Task: estimate the r2SCAN result for Ar bound to the Ru vacancy in ruthenium oxide RuO2 (P42/mnm) (Ar at a site neighboring 6 O) (remark: run without spin, though r2SCAN would give the crystal moments).
Answer: nearest Ar–O separation 2.24 Å and d(Ar–V_Ru) with the vacancy at the nearest ideal Ru site 0.00 Å